Y6NiI10 (space group P-1), Hf_Y (site 1 of 3), 1 in 12 by mBEEF (remark: doubtful: it includes the strain energy of another functional's geometry) => substitution energy 2.52 eV